DFT results

[HSE06 hybrid DFT] LiMgScTe3 [P6322]: calculated band gap = 1.47 eV
[r2SCAN+rVV10] Cu3Be2B3Te8 [Pc]: E_form = -0.02 eV per atom
[r2SCAN meta-GGA] CuSiB6 [Cmce], (100) facet (remark: may be polar): surface energy σ = 2.17 J/m2
[r2SCAN meta-GGA] NiCo3Sn6Te6 [R-3], (11-20) facet: WF = 4.46 eV
[r2SCAN meta-GGA] MoZn4In7Sn4Sb15Br [P1], (001) facet: surface energy σ = 0.50 J/m2
[r2SCAN meta-GGA] Y6SiTe7 [P-1]: r²SCAN adsorption energy of H = 0.12 eV
[r2SCAN+rVV10] NaLiAc2O2Te2 [Pccm]: shear elastic modulus = 31 GPa, Young's modulus = 78 GPa
[HSE06 hybrid DFT] Ac2Ti3O9 [P-3m1]: calculated band gap = 3.32 eV
[r2SCAN meta-GGA] tetragonal BaO2 [I4/mmm]: optical permittivity ε_opt = 3.36, lowest optical phonon frequency at Γ = 169 cm⁻¹, ω_max(Γ) with LO–TO splitting = 908 cm⁻¹
[r2SCAN+rVV10] Ta4Se9 [P3m1] (remark: the magnetic order is undecided): magnetization M = 0.05 μ_B/atom
[r2SCAN+U] Mn4Nb2O9 [P-3c1]: magnetization M = 0.00 μ_B/atom
[r2SCAN meta-GGA] SrMo4Re2Se8 [P-1]: shear elastic modulus = 38 GPa, Young's modulus = 95 GPa
[r2SCAN meta-GGA] Sc8ThGe2S8 [C2]: volume = 20.2 Å^3/atom
[LAK] Be15Al2Si15P32 [P-4]: magnetization M = 0.00 μ_B/atom
[r2SCAN meta-GGA] Y3Os [Pnma]: density = 7.05 g/cm³, energy relative to competing phases = -19 meV atom⁻¹, crystal binding energy relative to isolated atoms = 5.35 eV per atom, DOS(EF) = 0.66 per eV per atom
[HSE06 hybrid DFT] CsLiAl4Sb2Te4 [I-4m2]: calculated Eg (direct) = 1.78 eV, calculated electronic band gap Eg with SOC included = 1.59 eV